Computed values

Calculations on subsurface interstitial H under the Ni/Si-terminated NiSi(010) surface (axes b < a < c, the most weakly bound atom of an adsorbed layer of 10.4 H atoms/nm² (6 per cell), with the others left on the surface, most stable site up to 2.15 Å deep) with BEEF-vdW on rescaled rev-vdW-DF2 geometries (remark: the same calculation in rev-vdW-DF2 missed its lab check on pure metals) yield an energy with respect to surface-adsorbed H of 0.90 eV.